First-principles data

## Er3Cu3Sb4 (I-43d)
DFT-r2SCAN results
rigidity modulus: 56 GPa
Young's modulus: 138 GPa